Simulation summary

At the HISS level, a V_O–NH complex near the a-HfO2/monolayer WS2 interface (1.1 angstroms inside the HfO2 (amorphous) from interface 1) (remark: one site in one model; one charge is only metastable; the glass itself may hold the carrier; the passivant doesn't stay bonded at the defect; the same calculation in HSE06 missed its lab check) shows an ε(+3/+2) − E_VBM (monolayer WS2) of -0.71 eV.